{"formula": "MoPd3Se8", "sg": "#148", "xc": "SevenNet-l3i5 (machine-learned potential)", "transverse sound velocity v_t of the polycrystalline aggregate [km/s]": 1.470, "Debye temperature from elastic constants [K]": 181.9}